DFT results

Calculations on tetragonal Zn9PdRh2 [P4/mmm] with r²SCAN yield a unscreened plasma energy of free electrons of 5.99 eV, a least unscreened plasma energy over polarisations of 5.19 eV, a lowest plasmon of 14.34 eV, a plasmonic quality −ε1/ε2 at 633 nm of 1.2, a sunlight absorbed by an opaque piece of 29 % and a daylight through a 10 nm film of 49 %.

Calculations on tetragonal Ga2AgMgCa [I-4m2] with r²SCAN yield a unscreened plasma energy of free electrons of 6.06 eV, a least unscreened plasma energy over polarisations of 5.50 eV, a lowest plasmon of 12.18 eV, a plasmonic quality −ε1/ε2 at 633 nm of 0.27, a sunlight absorbed by an opaque piece of 33 % and a daylight through a 10 nm film of 31 %.

Calculations on orthorhombic MnW2TaB4 [Pmm2] with r²SCAN yield a unscreened plasma energy of free electrons of 4.48 eV, a least unscreened plasma energy over polarisations of 4.21 eV, a sunlight absorbed by an opaque piece of 42 %, a daylight through a 10 nm film of 23 %, a width of hyperbolic range of 0.00 eV and a mean interband ε2 from 800 to 2500 nm of 37.

With r²SCAN, we obtain for hexagonal AgPd2Mg3Y3 [P-62m] a unscreened plasma energy of free electrons of 3.67 eV, a least unscreened plasma energy over polarisations of 2.89 eV, a lowest plasmon of 11.21 eV, a plasmonic quality −ε1/ε2 at 633 nm of 0.59, a sunlight absorbed by an opaque piece of 34 % and a daylight through a 10 nm film of 32 %.

With r²SCAN, we obtain for orthorhombic Sc4Se3S [Cmmm] a unscreened plasma energy of free electrons of 3.59 eV, a least unscreened plasma energy over polarisations of 2.92 eV, a lowest plasmon of 2.56 eV, a width of clear window above plasmon of 0.00 eV, a plasmonic quality −ε1/ε2 at 633 nm of 0.91 and a sunlight absorbed by an opaque piece of 44 %.

With r²SCAN, we obtain for triclinic Ga2In2Mg3 [P-1] a unscreened plasma energy of free electrons of 6.81 eV, a least unscreened plasma energy over polarisations of 5.97 eV, a lowest plasmon of 12.07 eV, a plasmonic quality −ε1/ε2 at 633 nm of 1.1, a sunlight absorbed by an opaque piece of 19 % and a daylight through a 10 nm film of 12 %.

With r²SCAN, we obtain for Pd3BiSb2 [Cmcm] a unscreened plasma energy of free electrons of 5.80 eV, a least unscreened plasma energy over polarisations of 5.62 eV, a lowest plasmon of 14.51 eV, a plasmonic quality −ε1/ε2 at 633 nm of 1.2, a sunlight absorbed by an opaque piece of 26 % and a daylight through a 10 nm film of 30 %.

Calculations on tetragonal Mo4Nb5 [I4/mmm] with r²SCAN yield a unscreened plasma energy of free electrons of 6.93 eV, a least unscreened plasma energy over polarisations of 6.52 eV, a lowest plasmon of 11.07 eV, a plasmonic quality −ε1/ε2 at 633 nm of 0.09, a sunlight absorbed by an opaque piece of 32 % and a daylight through a 10 nm film of 16 %.

Calculations on hexagonal Zn3Ir2Sc3 [P-62m] with r²SCAN yield a unscreened plasma energy of free electrons of 4.28 eV, a least unscreened plasma energy over polarisations of 4.04 eV, a lowest plasmon of 13.24 eV, a plasmonic quality −ε1/ε2 at 633 nm of 0.47, a sunlight absorbed by an opaque piece of 35 % and a daylight through a 10 nm film of 28 %.

Calculations on Ba3SrNi [Pm-3m] with r²SCAN yield a unscreened plasma energy of free electrons of 2.56 eV, a lowest plasmon of 5.35 eV, a plasmonic quality −ε1/ε2 at 633 nm of 0.42, a sunlight absorbed by an opaque piece of 42 %, a daylight through a 10 nm film of 41 % and a mean interband ε2 from 800 to 2500 nm of 25.

Calculations on Rh5Pt4 [I4/mmm] with r²SCAN yield a unscreened plasma energy of free electrons of 7.59 eV, a plasmonic quality −ε1/ε2 at 633 nm of 1.2, a sunlight absorbed by an opaque piece of 17 %, a daylight through a 10 nm film of 13 %, a width of hyperbolic range of 0.00 eV and a mean interband ε2 from 800 to 2500 nm of 61.

With r²SCAN, we obtain for hexagonal Zr6Ge2B [P-62m] a unscreened plasma energy of free electrons of 2.82 eV, a least unscreened plasma energy over polarisations of 2.01 eV, a lowest plasmon of 17.44 eV, a plasmonic quality −ε1/ε2 at 633 nm of 0.14, a sunlight absorbed by an opaque piece of 47 % and a daylight through a 10 nm film of 27 %.

With r²SCAN, we obtain for orthorhombic AlYLaSi [Amm2] a unscreened plasma energy of free electrons of 2.82 eV, a least unscreened plasma energy over polarisations of 2.12 eV, a lowest plasmon of 13.24 eV, a sunlight absorbed by an opaque piece of 52 %, a daylight through a 10 nm film of 29 % and a width of hyperbolic range of 0.00 eV.

Calculations on tetragonal Ru4MoV5 [P4/mmm] with r²SCAN yield a unscreened plasma energy of free electrons of 4.83 eV, a least unscreened plasma energy over polarisations of 4.08 eV, a lowest plasmon of 10.95 eV, a sunlight absorbed by an opaque piece of 36 %, a daylight through a 10 nm film of 11 % and a width of hyperbolic range of 0.00 eV.

With r²SCAN, we obtain for orthorhombic Pd4Mg4Sr3 [Immm] a unscreened plasma energy of free electrons of 3.95 eV, a least unscreened plasma energy over polarisations of 3.11 eV, a lowest plasmon of 6.85 eV, a plasmonic quality −ε1/ε2 at 633 nm of 0.79, a sunlight absorbed by an opaque piece of 34 % and a daylight through a 10 nm film of 39 %.

With r²SCAN, we obtain for HfNbGa2 [Amm2] a unscreened plasma energy of free electrons of 4.12 eV, a least unscreened plasma energy over polarisations of 3.80 eV, a lowest plasmon of 17.27 eV, a sunlight absorbed by an opaque piece of 49 %, a daylight through a 10 nm film of 28 % and a width of hyperbolic range of 0.00 eV.

With r²SCAN, we obtain for hexagonal Ag6LaBa2 [P6/mmm] a unscreened plasma energy of free electrons of 3.79 eV, a least unscreened plasma energy over polarisations of 2.77 eV, a lowest plasmon of 8.19 eV, a plasmonic quality −ε1/ε2 at 633 nm of 0.48, a sunlight absorbed by an opaque piece of 40 % and a daylight through a 10 nm film of 40 %.

Calculations on tetragonal Al4NiCo3 [P4/mmm] with r²SCAN yield a unscreened plasma energy of free electrons of 4.13 eV, a lowest plasmon of 19.29 eV, a plasmonic quality −ε1/ε2 at 633 nm of 0.00, a sunlight absorbed by an opaque piece of 46 %, a daylight through a 10 nm film of 35 % and a mean interband ε2 from 800 to 2500 nm of 24.

With r²SCAN, we obtain for Mg16ZnAl12 [I-43m] a unscreened plasma energy of free electrons of 4.58 eV, a lowest plasmon of 12.96 eV, a plasmonic quality −ε1/ε2 at 633 nm of 1.5, a sunlight absorbed by an opaque piece of 17 %, a daylight through a 10 nm film of 12 % and a mean interband ε2 from 800 to 2500 nm of 96.

With r²SCAN, we obtain for orthorhombic Rh5Ca2B4 [Fmmm] a unscreened plasma energy of free electrons of 3.49 eV, a least unscreened plasma energy over polarisations of 3.27 eV, a lowest plasmon of 14.63 eV, a plasmonic quality −ε1/ε2 at 633 nm of 0.08, a sunlight absorbed by an opaque piece of 48 % and a daylight through a 10 nm film of 28 %.

With r²SCAN, we obtain for hexagonal PtLaP [P63/mmc] a unscreened plasma energy of free electrons of 2.12 eV, a least unscreened plasma energy over polarisations of 1.45 eV, a lowest plasmon of 14.32 eV, a sunlight absorbed by an opaque piece of 56 %, a daylight through a 10 nm film of 37 % and a width of hyperbolic range of 0.00 eV.

With r²SCAN, we obtain for hexagonal Zn6YSr2 [P6/mmm] a unscreened plasma energy of free electrons of 5.00 eV, a least unscreened plasma energy over polarisations of 4.75 eV, a lowest plasmon of 11.40 eV, a plasmonic quality −ε1/ε2 at 633 nm of 1.4, a sunlight absorbed by an opaque piece of 29 % and a daylight through a 10 nm film of 49 %.

With r²SCAN, we obtain for orthorhombic GaInAg2Sr [Imm2] a unscreened plasma energy of free electrons of 5.20 eV, a least unscreened plasma energy over polarisations of 4.86 eV, a lowest plasmon of 9.78 eV, a plasmonic quality −ε1/ε2 at 633 nm of 0.30, a sunlight absorbed by an opaque piece of 36 % and a daylight through a 10 nm film of 23 %.

With r²SCAN, we obtain for rhombohedral PtRu3Sc4 [R-3m] a unscreened plasma energy of free electrons of 6.24 eV, a least unscreened plasma energy over polarisations of 6.15 eV, a lowest plasmon of 11.58 eV, a plasmonic quality −ε1/ε2 at 633 nm of 0.07, a sunlight absorbed by an opaque piece of 42 % and a daylight through a 10 nm film of 33 %.

With r²SCAN, we obtain for Mg2Rh5Si2As [P4/mbm] a unscreened plasma energy of free electrons of 3.32 eV, a least unscreened plasma energy over polarisations of 2.17 eV, a lowest plasmon of 19.50 eV, a sunlight absorbed by an opaque piece of 43 %, a daylight through a 10 nm film of 23 % and a width of hyperbolic range of 0.00 eV.

Calculations on Ba3InGaSi2 [Imm2] with r²SCAN yield a unscreened plasma energy of free electrons of 2.16 eV, a least unscreened plasma energy over polarisations of 0.68 eV, a lowest plasmon of 10.46 eV, a sunlight absorbed by an opaque piece of 59 %, a daylight through a 10 nm film of 31 % and a width of hyperbolic range of 0.27 eV.

Calculations on orthorhombic Al3CuMg [Pnma] with r²SCAN yield a unscreened plasma energy of free electrons of 5.43 eV, a least unscreened plasma energy over polarisations of 4.26 eV, a lowest plasmon of 14.77 eV, a plasmonic quality −ε1/ε2 at 633 nm of 0.38, a sunlight absorbed by an opaque piece of 26 % and a daylight through a 10 nm film of 10 %.

Calculations on tetragonal SnGa2Pd7 [I4/mmm] with r²SCAN yield a unscreened plasma energy of free electrons of 4.24 eV, a least unscreened plasma energy over polarisations of 3.96 eV, a plasmonic quality −ε1/ε2 at 633 nm of 0.31, a sunlight absorbed by an opaque piece of 36 %, a daylight through a 10 nm film of 25 % and a width of hyperbolic range of 0.00 eV.

Calculations on orthorhombic Ga4NiMg [Cmcm] with r²SCAN yield a unscreened plasma energy of free electrons of 6.05 eV, a least unscreened plasma energy over polarisations of 4.88 eV, a lowest plasmon of 14.49 eV, a plasmonic quality −ε1/ε2 at 633 nm of 0.32, a sunlight absorbed by an opaque piece of 28 % and a daylight through a 10 nm film of 12 %.

With r²SCAN, we obtain for half-Heusler PtYbSb a unscreened plasma energy of free electrons of 2.64 eV, a lowest plasmon of 14.08 eV, a sunlight absorbed by an opaque piece of 60 %, a daylight through a 10 nm film of 38 % and a mean interband ε2 from 800 to 2500 nm of 9.6.

Calculations on CuP2 [Pna21] with r²SCAN yield a unscreened plasma energy of free electrons of 2.66 eV, a least unscreened plasma energy over polarisations of 2.43 eV, a lowest plasmon of 18.29 eV, a sunlight absorbed by an opaque piece of 56 %, a daylight through a 10 nm film of 53 % and a width of hyperbolic range of 0.00 eV.

With r²SCAN, we obtain for monoclinic Hf2YCa3As6 [C2/m] a unscreened plasma energy of free electrons of 2.64 eV, a least unscreened plasma energy over polarisations of 2.10 eV, a lowest plasmon of 16.25 eV, a sunlight absorbed by an opaque piece of 61 %, a daylight through a 10 nm film of 37 % and a width of hyperbolic range of 0.00 eV.